Calculated properties

* Hf2TiC3 in P2/m, Mo substituting for Ti, 1 in 4: PW91 density of states within about 0.4 eV of the Fermi energy 0.228 states/eV per atom